Calculated properties

## Ru(Me-amd)2(CO)2/CH3OH thermal ALD process for Ru on Ru(10-15), doses: 10 Pa for 2 s then 100 Pa for 10 s, with 5 s purges, Me-amd: N,N'-dimethylacetamidinate
a mean-field microkinetic model on r2SCAN+rVV10//rev-vdW-DF2 (worse than guessing on published processes) results
remark: this model missed its lab check; every site acts as a step edge in the model; the precursor already loosens a ligand as it lands; the model has no sink for the precursor's carbon, so any that stays limits growth; no growth of Ru, with solid C favoured; that may be false, as this functional puts deposition too far uphill
net growth per cycle (GPC) of Ru at 100 °C: 0.0074 atoms/nm²
net growth per cycle (GPC) of Ru at 400 °C: 0.025 atoms/nm²